Computed values

[r²SCAN+D4 with independent particles and HSE06's gap] Sb2Te2S (R-3m): spread of the onset of absorption between polarisations = 0.14 eV, limiting solar efficiency of a film 500 nm thick = 12.4 %, electronic permittivity by independent particles = 24.18, absorption coefficient at 589 nm = 68.06 per μm
[DFT-r2SCAN] tetragonal Ag2GaBTe4 (I-4): lattice thermal conductivity along a at 300 K by the Boltzmann equation in r2SCAN = 1.24 W/(m K), lattice thermal conductivity along b at 300 K by the Boltzmann equation in r2SCAN = 1.24 W/(m K), lattice thermal conductivity along c at 300 K by the Boltzmann equation in r2SCAN = 1.11 W/(m K), free path beyond which half of the heat is carried at 300 K by the Boltzmann equation in r2SCAN = 34.3 nm, mean lattice thermal conductivity with one isotope of each element at 300 K by the Boltzmann equation in r2SCAN = 1.21 W/(m K), share of the heat-carrying phonons' scattering that is by four-phonon collisions at 300 K by the Boltzmann equation in r2SCAN = 20.0 %
[DFT-r2SCAN] triclinic Nd2Mo4O15(001) (P-1): surface energy = 0.51 J/m²
[DFT-r2SCAN] monoclinic Mn5O8 (C2/m): free path beyond which half of the heat is carried at 300 K by the Boltzmann equation in r2SCAN = 46.2 nm, share of the heat-carrying phonons' scattering that is by four-phonon collisions at 300 K by the Boltzmann equation in r2SCAN = 5.7 %, rise in the lattice thermal conductivity in r2SCAN at 300 K with one isotope of each element = 0.08 %
[DFT-r2SCAN] trigonal PbAs2O6 (P-31m): density = 6.55 g/cm³, energy above competing phases = -74 meV/atom, cohesive energy = 4.21 eV/atom [experimental value: density = 6.42 g/cm³ (288 K, specific gravity 15/15 C, crystalline salt)]
[r²SCAN+rVV10] orthorhombic Ca3Pt2Bi3 (Cmcm): net moment = 0.00 μB per atom
[DFT-r2SCAN] rhombohedral ordered In0.4Ga0.6 (R-3m): root-mean-square Fermi velocity = 11.99 10⁵ m/s, plasma frequency along a = 8.63 eV, plasma frequency along b = 8.63 eV, plasma frequency along c = 7.53 eV
[phonons alone in r²SCAN, at 300 K] tetragonal Sc5P4S (I4/m): mean free path of electrons at 300 K in r2SCAN = 18.7 nm